{"formula": "Sc8P3Te3S", "sg": "R-3m", "case": "neutral S interstitial, 30-atom cell, from the pure elements", "xc": "DFT-PBEsol", "E_form [eV]": -4.4}
{"formula": "β-nickel pyrophosphate", "case": "neutral V_O defect (site 1 of 3), 33 atoms per supercell, pure elements as reference", "xc": "N12", "remark": "not the ground state; doubtful: it includes the strain energy of another functional's geometry", "E_form [eV]": 3.4}
{"formula": "Cu3MoSe4", "sg": "No. 215", "case": "neutral Cu_Se defect, 32 atoms per supercell, pure elements as reference", "xc": "MACE-MPA-0 (machine-learned potential)", "E_form [eV]": 2.9}
{"formula": "Ga3V5", "sg": "No. 119", "case": "neutral Vac_V defect (next to 6 Ga and 6 V), V-rich environment, 32 atoms per supercell", "xc": "DFT-r2SCAN", "E_form [eV]": 1.8}
{"formula": "MgB2C2", "sg": "No. 58", "case": "neutral C_B defect, 60 atoms per supercell, pure elements as reference", "xc": "MS1", "remark": "doubtful: it includes the strain energy of another functional's geometry", "E_form [eV]": 1.8}
{"formula": "AlB2-type ytterbium diboride", "case": "neutral V_Yb defect, B-rich environment, 54 atoms per supercell", "xc": "DFT-PBEsol", "E_form [eV]": 2.6}
{"formula": "CaMg2PBi", "sg": "P3m1", "case": "neutral Bi-on-P antisite, 45-atom cell, from the pure elements", "xc": "r2SCAN+SOC", "remark": "doubtful: it includes the strain energy of another functional's geometry", "E_form [eV]": 1.1}
{"formula": "SnY2N", "sg": "No. 166", "case": "neutral V_N defect, 28 atoms per supercell, pure elements as reference", "xc": "PET-OMat-S (machine-learned potential)", "E_form [eV]": 4.4}
{"formula": "Fr2PdBr6", "sg": "Fm-3m", "case": "neutral Br vacancy, 36-atom cell, from the pure elements", "xc": "SCAN+rVV10", "remark": "doubtful: it includes the strain energy of another functional's geometry", "E_form [eV]": 1.2}
{"formula": "Ca8Sr3Ba3", "sg": "No. 2", "case": "neutral V_Ba defect (next to 2 Ba, 6 Ca and 4 Sr), 28 atoms per supercell, pure elements as reference", "xc": "DFT-HSE06", "remark": "doubtful: it includes the strain energy of another functional's geometry", "E_form [eV]": 1.0}
{"formula": "Ga2In2AsSb3", "sg": "No. 38", "case": "neutral In_As defect, 32 atoms per supercell, pure elements as reference", "xc": "MS1", "remark": "doubtful: it includes the strain energy of another functional's geometry", "E_form [eV]": 1.3}
{"formula": "Y2Sc4AlN7", "sg": "R-3m", "case": "neutral Li interstitial, 42-atom cell, from the pure elements", "xc": "DFT-PBEsol", "E_form [eV]": 1.8}
{"formula": "Zn4S2SeTe", "sg": "No. 156", "case": "neutral Zn_Te defect (site 1 of 2), 48 atoms per supercell, pure elements as reference", "xc": "DFT (LDA)", "remark": "doubtful: it includes the strain energy of another functional's geometry", "E_form [eV]": 2.8}
{"formula": "AlCr8Ta2Hf", "sg": "No. 156", "case": "neutral V_Ta defect (next to 3 Al, 12 Cr and 1 Ta), 36 atoms per supercell, pure elements as reference", "xc": "optB86b-vdW", "remark": "doubtful: it includes the strain energy of another functional's geometry", "E_form [eV]": 5.1}
{"formula": "MgYNi4", "sg": "F-43m", "case": "neutral Ni-on-Y antisite, 24-atom cell, from the pure elements", "xc": "DFT-PBEsol", "E_form [eV]": 2.6}
{"formula": "VMoW2Se8", "sg": "No. 25", "case": "neutral Vac_W defect (site 2 of 2), 24 atoms per supercell, pure elements as reference", "xc": "r2SCAN+rVV10", "E_form [eV]": 5.0}